formula; symmetry; functional; theoretical band-gap energy [eV]
Ca2Zr7O16; R-3; DFT (r2SCAN); 4.43